DFT results

Crystal  Case  Theory  Remark  Result
the reaction SiH4* + Cl* → SiH3* + HCl* on Si-terminated ZrSi2(021) (axes c < a < b)  -  rev-vdW-DF2  this method missed its lab check; probably too high; only an estimate, as no saddle converged  activation barrier from the separately adsorbed reactants 1.43 eV
amorphous TiO2 with 4.1 OH/nm²  inhibitor layer of pyridine (bound by pyridine + H* → C5H6N*), supercell area of 1.46 nm²  r2SCAN+rVV10  this method missed its lab check on layers' densities and losses; one patch of a glass that a learned potential made  reaction energy per added molecule (from 0 to 0.7 per nm²) -1.44 eV